DFT results

LaOs2As2 [I4/mmm] was studied in r²SCAN, where its density equals 11.47 g/cm³, its energy above competing phases equals 304 meV/atom, its cohesive energy equals 5.70 eV/atom and its states at Fermi level equals 0.50 per eV per atom. Cr4B6O15 [P21] was studied in r2SCAN+U, where its density equals 3.23 g/cm³ and its energy above competing phases equals 39 meV/atom. LiCo2Se2 [P-4m2] was studied in r²SCAN, where its density equals 5.03 g/cm³, its energy above competing phases equals 119 meV/atom, its cohesive energy equals 3.71 eV/atom and its states at Fermi level equals 0.39 per eV per atom. tavorite-type Fe(SO4)(OH) [C2/c] was studied in r²SCAN, where its density equals 3.30 g/cm³, its energy above competing phases equals -9 meV/atom and its cohesive energy equals 4.47 eV/atom.